* SrCaPd₂P₂ [Pmm2, orthorhombic]: HSE06 hybrid DFT volume 21.0 A^3/atom
* MgTi₄N₅ [Immm, orthorhombic]: DFT (PBEsol) volume 9.4 A^3/atom
* Au₃Mg₄ [Fmmm, orthorhombic]: DFT (PBEsol) volume 18.2 A^3/atom
* Zn₃BeS₂Te₂ [Pm, monoclinic]: DFT (PBEsol) volume 22.0 A^3/atom